Crystal	Case	Functional	Remark	Result
amorphous HfO2 surface bearing 6.7 OH groups per nm²	reaction O-H* + Y(MeCp)3 → O-Y(MeCp)2* + MeCpH (Y(MeCp)3 = tris(methylcyclopentadienyl)yttrium) at a full inhibitor layer of (dimethylamino)trimethylsilane (bound by SiMe3(NMe2) + H* → SiC3H9* + C2H7N; 2.5 per nm²), A = 1.19 nm² per cell	optB88-vdW//r2SCAN+rVV10	not checked against measurements; a surface atom is drawn up, over an unknown barrier; an unconfirmed saddle; one patch of a glass that a learned potential made	E_TS − E(separated reactants) 1.18 eV; ΔE‡ (from the adsorbed state) 2.39 eV; transition-state destabilization by the inhibitor (positive if raised), inhibited minus uninhibited surface at their respective best sites 2.32 eV
wurtzite CoO(0001) with 5.7 bridging OH per nm² (a model of native cobalt oxide)	reaction MoO2Cl2 → MoO2Cl* + Cl* at a full inhibitor layer of 3-hexyne (bound by hexyne + H* → C6H11*; 2.8 per nm²), less one molecule per cell,, A = 1.40 nm² per cell	r2SCAN+rVV10	not checked against measurements; a lower path may exist; a surface atom is drawn up, over an unknown barrier; the reference layer relaxed to a lower form; the top may be a constrained point on the way into the layer	E_TS − E(separated reactants) -0.12 eV; transition-state destabilization by the inhibitor (positive if raised), inhibited minus uninhibited surface at their respective best sites 2.35 eV
pristine Ru(0001)	reaction Ru(tmm)(CO)3 → Ru(tmm)(CO)2* + CO* (Ru(tmm)(CO)3 = tricarbonyl(trimethylenemethane)ruthenium) at a full inhibitor layer of FC6H4NH2 (bound by FC6H4NH2 → C6H5NF* + ½ H2; 2.5 per nm²), less one molecule per cell,, A = 1.57 nm² per cell	rev-vdW-DF2//r2SCAN+rVV10	not checked against measurements; the top may be a constrained point on the way into the layer	E_TS − E(separated reactants) 0.06 eV; transition-state destabilization by the inhibitor (positive if raised), inhibited minus uninhibited surface at their respective best sites 3.40 eV
pristine Cu(111)	reaction [C2H3O2]* + CoCp(CO)2 → [C2H3O2]Co(C5H5)(CO)* + CO (CoCp(CO)2 = dicarbonyl(cyclopentadienyl)cobalt) at a full inhibitor layer of acetic acid (bound by AcOH → C2H3O2* + ½ H2; 6.7 per nm²), less one molecule per cell,, A = 1.48 nm² per cell	rev-vdW-DF2//r2SCAN+rVV10	not checked against measurements; its electronic state is in doubt	E_TS − E(separated reactants) 1.39 eV; ΔE‡ (from the adsorbed state) 1.93 eV
pristine W(110)	reaction Hf(NMe2)4 → C8H23HfN4* + H* (by C-H scission; Hf(NMe2)4 = tetrakis(dimethylamido)hafnium) at a full inhibitor layer of benzoic acid (bound by PhCOOH → C7H5O2* + ½ H2; 2.0 per nm²), A = 1.48 nm² per cell	optB88-vdW//r2SCAN+rVV10	not checked against measurements	E_TS − E(separated reactants) -0.20 eV; ΔE‡ (from the adsorbed state) 0.86 eV; transition-state destabilization by the inhibitor (positive if raised), inhibited minus uninhibited surface at their respective best sites 2.72 eV; reaction energy before product desorption, relative to the separated reactants -1.05 eV
alpha-cristobalite SiO2(101) with 4.9 surface Si-H sites/nm²	reaction Si-H* + RuO4 → Si-(RuO4·H)*, A = 1.63 nm² per cell	HSE06-D3(BJ)//r2SCAN+rVV10	r2SCAN+rVV10 missed its lab check on barriers	E_TS − E(separated reactants) 0.04 eV
pristine Mo(110)	reaction CoCp(CO)2 → C7H4CoO2* + H* (by C-H scission; CoCp(CO)2 = dicarbonyl(cyclopentadienyl)cobalt), A = 1.12 nm² per cell	rev-vdW-DF2//r2SCAN+rVV10	r2SCAN+rVV10 missed its lab check on barriers	E_TS − E(separated reactants) -3.62 eV
hydroxylated wurtzite ZnO(0001), with 5.6 bridging OH per nm²	reaction O-H* + Hf(NMe2)4 → O-Hf(NMe2)3* + HNMe2 (Hf(NMe2)4 = tetrakis(dimethylamido)hafnium) at a full inhibitor layer of (dimethylamino)trimethylsilane (bound by SiMe3(NMe2) + H* → SiC3H9* + C2H7N; 2.8 per nm²), less one molecule per cell,, 1.44 nm² cell	HSE06-D3(BJ)//r2SCAN+rVV10	not checked against measurements; other bonds change too; the polar slab has an unscreened field	E_TS − E(separated reactants) -1.26 eV; ΔE‡ (from the adsorbed state) 0.59 eV; transition-state destabilization by the inhibitor (positive if raised), inhibited minus uninhibited surface at their respective best sites 1.81 eV; reaction energy before product desorption, relative to the separated reactants -1.58 eV; ΔE_r for non-interacting reactants going to non-interacting products -1.32 eV
a-WO3 surface (4.1 OH nm⁻²) representing the native oxide of tungsten	reaction Ru(EtCp)(dmpd) → C14H19Ru* + H* (by C-H scission; Ru(EtCp)(dmpd) = (2,4-dimethylpentadienyl)(ethylcyclopentadienyl)ruthenium), A = 1.46 nm² per cell	HSE06-D3(BJ)//r2SCAN+rVV10	r2SCAN+rVV10 missed its lab check on barriers; from a constrained structure, not a true saddle; its electronic state is in doubt; one patch of a glass that a learned potential made	E_TS − E(separated reactants) 1.34 eV
pristine Co(0001)	reaction CoCp2 → C10H9Co* + H* (by C-H scission; CoCp2 = bis(cyclopentadienyl)cobalt) at a full inhibitor layer of butanethiol (bound by BuSH → C4H9S* + ½ H2; 6.1 per nm²), A = 1.47 nm² per cell	rev-vdW-DF2//r2SCAN+rVV10	not checked against measurements; a surface atom is drawn up, over an unknown barrier; from a constrained structure, not a true saddle; its electronic state is in doubt	E_TS − E(separated reactants) 5.37 eV; ΔE‡ (from the adsorbed state) 5.68 eV; transition-state destabilization by the inhibitor (positive if raised), inhibited minus uninhibited surface at their respective best sites 6.42 eV
amorphous Al2O3 surface bearing 7.2 OH groups per nm²	reaction [C6H6N]* + GaCl3 → Cl* + [C6H6N]GaCl2 at a full inhibitor layer of aniline (bound by aniline + OH* → C6H6N* + H2O; 4.5 per nm²), less one molecule per cell,, A = 1.11 nm² per cell	HSE06-D3(BJ)//r2SCAN+rVV10	not checked against measurements; from a constrained structure, not a true saddle; one patch of a glass that a learned potential made; the slab has a lower form	E_TS − E(separated reactants) -0.42 eV; ΔE‡ (from the adsorbed state) 0.83 eV
Ge(100)-(2×1), with one H on each dimer atom	reaction MoCl5 → MoCl4* + Cl*, 1.28 nm² cell	r2SCAN+rVV10	this method missed its lab check on barriers; a lower path may exist	E_TS − E(separated reactants) 0.14 eV
amorphous Si3N4 with 4.3×10¹⁴ cm⁻² NH2 and 4.3×10¹⁴ cm⁻² NH	reaction N-[C6H12BO2]* + HfCl4 → N-HfCl3* + [C6H12BO2]Cl at a full inhibitor layer of pinacolborane (bound by HBpin + H* → BC6H12O2* + H2; 1.7 per nm²), A = 1.16 nm² per cell	r2SCAN+rVV10	not checked against measurements; an unconfirmed saddle; its edge-sharing tetrahedra may be unusually reactive; one patch of a glass that a learned potential made; the slab has a lower form	E_TS − E(separated reactants) 0.09 eV; ΔE‡ (from the adsorbed state) 1.71 eV
clean TiN(100)	reaction [C8H17S]* + Mo(CO)6 → [C8H17S]Mo(CO)5* + CO at a full inhibitor layer of 1-octanethiol (bound by OctSH → C8H17S* + ½ H2; 5.6 per nm²), less one molecule per cell,, A = 1.78 nm² per cell	optB88-vdW//r2SCAN+rVV10	not checked against measurements; from a constrained structure, not a true saddle; the reference layer relaxed to a lower form	E_TS − E(separated reactants) 2.71 eV
pristine Pt(111)	reaction Ru(acac)3 → C15H20O6Ru* + H* (by C-H scission; Ru(acac)3 = tris(acetylacetonato)ruthenium), A = 1.67 nm² per cell	RPBE//r2SCAN+rVV10	r2SCAN+rVV10 missed its lab check on barriers; its electronic state is in doubt	E_TS − E(separated reactants) 2.75 eV
bare cubic TaN(100), distorted	reaction HfCl4 → HfCl3* + Cl* at a full inhibitor layer of pyridine (bound by pyridine → C5H4N* + ½ H2; 5.2 per nm²), A = 1.54 nm² per cell	r2SCAN+rVV10	not checked against measurements; from a constrained structure, not a true saddle; the ideal slab's distortion is peculiar to this cell; the reference layer relaxed to a lower form; the top may be a constrained point on the way into the layer	E_TS − E(separated reactants) 1.86 eV
a-MoO3 surface (4.1 OH nm⁻²) representing the native oxide of molybdenum	reaction O-H* + MoO2Cl2 → O-MoO2Cl* + HCl at a full inhibitor layer of bis(dimethylamino)dimethylsilane (bound by SiMe2(NMe2)2 + H* → SiC4H12N* + C2H7N; 2.0 per nm²), less one molecule per cell,, A = 1.46 nm² per cell	rev-vdW-DF2//r2SCAN+rVV10	not checked against measurements; one patch of a glass that a learned potential made	E_TS − E(separated reactants) -0.20 eV; ΔE‡ (from the adsorbed state) 0.37 eV; transition-state destabilization by the inhibitor (positive if raised), inhibited minus uninhibited surface at their respective best sites -0.37 eV; reaction energy before product desorption, relative to the separated reactants -0.56 eV; ΔE_r for non-interacting reactants going to non-interacting products -0.30 eV